According to HSEsol, a neutral vacancy on the Sr sublattice in cubic Ba-Sr-Au compound Ba3SrAu4 (Im-3m) (32 atoms per supercell) has a density of states within about 0.4 eV of the Fermi level of 0.635 states/eV per atom.
According to DFT-LDA, a neutral Cu-on-Zn antisite in Mg3Cu2Zn2P4 (P-3m1) (33-atom cell) has a density of states within about 0.4 eV of the Fermi level of 0.116 states/eV per atom.
According to PET-OMAD-S (machine-learned potential), the (110) surface of ScV4Ru5 (P4/mmm) (8.5 Å film) has a surface energy of 2.27 J/m2.
At the DFT (PBEsol) level, the (010) surface of NbRh (P21/m) (6.8 Å film) shows a density of states within about 0.2 eV of the Fermi level of 1.310 states/eV per atom.
According to DFT-LDA, Ti incorporated on the Al sublattice (site 3 of 7) in trigonal gallium aluminum antimonide GaAl7Sb8 (P3m1) (site fraction 1/21) has a computed gap between filled and empty levels of 0.000 eV.
At the DFT (r2SCAN) level, Nb substituting for W (site 1 of 2) in W4MoC5 (P-6m2) (1 in 16) shows a lattice constant a of 2.917 Å, a lattice constant c of 14.18 Å, a mean distance from the doped site to its 6 nearest neighbours of 2.238 Å and a change in volume per atom of 0.488 %.
At the DFT (PBEsol) level, LiIO3 (P63) shows a formation energy of -1.12 eV/atom. In experiments on it, the formation enthalpy is -120.31 kcal/mol (298 K).
At the SOGGA level, rhombohedral calcium zirconium phosphide CaZrP2(11-20) surface (R3m) (3.8 Å slab) shows an electron affinity of 3.78 eV.
According to r2SCAN+D3(BJ), Sc incorporated on the Ti sublattice in monoclinic titanium molybdenum germanide TiMoGe4 (C2/m) (site fraction 1/6) (remark: doubtful: it includes the strain energy of another functional's geometry) has a substitution energy of 0.25 eV.
At the DFT (PBEsol) level, tetragonal titanium telluride TiTe4(110) surface (P4/mcc) (13.7 Å slab) shows a work function of 4.34 eV.
At the DFT (r2SCAN) level, hexagonal zirconium gold gallium nitride Zr4AuGaN2(11-20) surface (P-6m2) (6.5 Å slab) shows a surface energy of 1.76 J/m2.
According to DFT (PBEsol), tetragonal W-Co-Al compound WCo5Al4(110) surface (P4/mmm) (7.8 Å slab) has a work function of 4.89 eV.